Calculated properties

In the lab, InN (wurtzite, P63mc) shows a formation enthalpy of -21 kJ/mol (298 K).
Task: estimate the PBE+SOC result for InN (space group P6$_{3}$/mmc, no. 194).
Answer: E$_{f}$ 0.33 eV per atom

Task: estimate the DFT-PBEsol result for KLaTi$_{2}$O$_{6}$ (space group Amm2, no. 38).
Answer: E$_{f}$ -3.19 eV per atom

Q: What does WC give for HfSn (space group P2$_{1}$3, no. 198) (remark: doubtful: it includes the strain energy of another functional's geometry)?
A: The E$_{f}$ is -0.35 eV per atom.

Q: What does DFT-PBE give for BiVSe$_{4}$ (space group Cmmm, no. 65) (remark: doubtful: it includes the strain energy of another functional's geometry)?
A: The E$_{f}$ is -0.22 eV per atom.